Computed values

crystal & symmetry & case & functional & remark & result & experiment \\
\hline
orthorhombic Cs$_2$Ge$_2$Br$_3$I$_3$ & Pmmm, orthorhombic & - & PET-OMat-S (machine-learned potential) & - & formation energy -1.1 eV/atom & - \\
MgBiSbSe4 & C2/m & +2% uniaxial strain along [100], other dimensions held & MACE-MPA-0+D3(BJ) (machine-learned potential) & - & total energy per atom referenced to zero strain 1.947 meV per atom; uniaxial tensile stress (negative in compression) 1.166 GPa & - \\
trigonal Zr$_3$Ta$_3$C$_4$ & P3m1, trigonal & - & r2SCAN & doubtful & density of states N(E) averaged over approximately E$_F$ ± 0.2 eV 0.597 states/eV per atom & - \\
tetragonal Pb$_2$ZrTiO$_6$ & P4mm, tetragonal & - & PBEsol & - & volume per atom 14 Å^3/atom & - \\
hexagonal ZnSe & - & - & PBE+SOC & - & calculated band gap 1.3 eV & band gap = 2.8 eV (wurtzite) \\
trigonal WMoS$_3$Se & P3m1, trigonal & - & LAK & - & reciprocal of the direction-averaged inverse hole effective mass 0.718 m₀ & - \\
silver indium chloride AgInCl₄ & C2/m & - & PBE+D3(BJ) & - & formation energy -1.0 eV/atom & - \\
Pb6SeTe5 & C2/m & - & PET-OMAD-S (machine-learned potential) & - & minimum optical phonon frequency ω$_{min}$ at the Γ point (imaginary modes negative) 29.11 cm^-1 & - \\
orthorhombic FeCoF$_4$ & Cmmm, orthorhombic & uniaxial strain ∥ [010]: -2.4% & PBEsol+U & - & magnetic moment 0.2 μB per atom & - \\
tetragonal Zn$_2$SSe & P$\bar{4}$m2, tetragonal & - & PBEsol & - & energy relative to the P3m1 phase -5.89 meV per atom & - \\
orthorhombic Fe$_3$Co$_5$ & Pmm2, orthorhombic & (010) in-plane biaxial strain of +1.6%, no out-of-plane cell relaxation & MEAM (force field) & - & total energy per atom referenced to zero strain 10.67 meV per atom; avg. in-plane stress (+ = tension) 8.111 GPa & - \\
orthorhombic TaNbSe$_5$ & Cmcm, orthorhombic & - & vdW-DF-cx & - & volume per atom 39 Å^3/atom & - \\